| Compound | Space group | Functional | Static dielectric constant | lab value |
|---|---|---|---|---|
| NbErO4 | C2/c | r2SCAN meta-GGA | 19.4 | static permittivity 16.6 (ceramic, at microwave frequency) |
| HfZrO4 | Cmmm | r2SCAN meta-GGA | 29.8 | Hf0.5Zr0.5O2 (alloy, Pca21): static permittivity 36 (10 nm film, 1 kHz, zero bias, oxygen-rich (10 s ozone dose), ferroelectric, small-signal capacitance) |
| antiperovskite GeOSr$_{3}$ | Pnma | r2SCAN meta-GGA | 26.3 | - |
| double perovskite GeLa$_{2}$MgO$_{6}$ | - | HSE06 hybrid DFT | 26.6 | - |